Computed values

Mg4Ni5Sb4 (R3m) / r²SCAN / shear modulus of elasticity 50 GPa / Young modulus 129 GPa
SrAu5In (I-4m2) / r²SCAN / shear modulus of elasticity 20 GPa / Young modulus 58 GPa